Calculated properties

At the optB88-vdW//rev-vdW-DF2 level, the splitting of AlH(CH3)2* into AlH(CH3)* and CH3* on the aluminum-terminated (001) face of theta-CuAl2 already bearing 2.2 acetylacetonate groups per square nanometer (1.83 nm² cell, acac: acetylacetonate) (remark: this method puts whole depositions too far uphill; the surface itself rearranges; the layer rearranges into a lower form than its reference; the layer rearranges into a higher form than its reference, and a lower one may exist; the layer has a lower arrangement that the search missed) shows a ΔE_rxn (species adsorbed separately) of -0.52 eV.